Computed values

crystal  space group  case  theory  remark  result
Be2SnGeAs4  #82  under biaxial strain of +2% in the (001) plane  RS-DDH  -  calculated smallest direct gap 1.359 eV
NaRbSeO4  #82  -  HSE06+BSE  -  binding energy of the lowest direct exciton 2.901 eV; energy of the lowest bright exciton 4.480 eV; refractive index at 589 nm with excitons 1.540
Cd2MnS3  P63mc  +2% biaxial strain in the (11-20) plane  DFT-PBEsol  not the ground state  net magnetic moment 0.83 μB per atom
Rh6SnSb  #225  -  PET-OMat-S (machine-learned potential)  -  volume 15.5 Å³ per atom
ZrZnGa  #12  lattice parameters set to ZrAuGa values  DFT-r2SCAN  -  resistivity at 300 K 35.1 μΩ cm
lanthanum tribromide  #63  -  r2SCAN+D3(BJ)  -  highest zone-centre vibration of the computed cell 163.2 cm⁻¹
In2GaAl3P6  P31m  -  SevenNet-l3i5 (machine-learned potential)  without LO-TO splitting  highest zone-center phonon frequency 387 cm⁻¹
Zr8AgAuGa2  #89  -  SG4  -  formation energy -0.35 eV per atom
vanadium diboride  #166  uniaxial strain ε = +0.8% along [0001]  DFT-HSE06  -  lowest optical phonon at the zone centre (negative if imaginary) 287.9 cm⁻¹
Sr2Li3Al4Si  #115  -  MACE-MPA-0 (machine-learned potential)  without LO-TO splitting  highest zone-center phonon frequency 372 cm⁻¹
Cd4S2SeTe  #121  -  vdW-DF3-opt2  -  volume 28.6 Å³ per atom
NaLiIn2O4  #82  -  RPA@r2SCAN  -  formation energy -1.78 eV per atom